Computed values

ordered Sc0.25In0.5Al0.25N in Cmmm, orthorhombic | PBEsol | V/N 11.3 Å3/atom
SbSeCl in R3m, rhombohedral | r2SCAN+D3(BJ) | V/N 28.3 Å3/atom
Na2Li2CaP2 in R-3m, rhombohedral | SG4 | V/N 19.2 Å3/atom
BaSr2Zn3O6 in C2, at 1.5 GPa | r2SCAN | V/N 15.5 Å3/atom
ordered Mg0.4Hg0.2Zn0.4Te in R3m, rhombohedral | r2SCAN | V/N 32.0 Å3/atom
SrCuNiP2 in I-4m2, tetragonal | optB88-vdW | V/N 16.3 Å3/atom
BiSbO3 in Pna2_1, orthorhombic, +1.5% [100] uniaxial strain | SevenNet-0 (machine-learned potential) | V/N 18.6 Å3/atom
4H-stannic sulfide in P6_3mc, hexagonal, ε_biax = -1% in the (0001) plane | r2SCAN+D3(BJ) | V/N 22.7 Å3/atom